Calculations on an In atom (bonded to 5 O at 2.06 to 2.19 Å) in InGaZnO4 (amorphous, low density, 4.75 g/cm³) (quenched structure 4, no defects) with HSE06 on r2SCAN geometries (remark: such values missed their lab check, which had only other elements; a learned potential made the glass) yield a quadrupole coupling C_Q of ¹¹⁵In of 296 MHz.
With LAK on r2SCAN geometries, we obtain for an In atom (bonded to 5 O; to 6 O without the defect; 2.69 Å from the defect) at an O vacancy (charge 0; the missing O was bonded to 3 In and 1 Zn; nearest metals Zn at 1.8 Å, In at 2.0 Å, In at 2.5 Å, In at 2.7 Å and Zn at 2.8 Å) in a-In-Zn-O (cation ratio In:Zn = 1:1) (remark: such values missed their lab check, which had only other elements; a learned potential made the glass; the sign means little, as η is near 1) a quadrupole coupling C_Q of ¹¹⁵In of 213 MHz.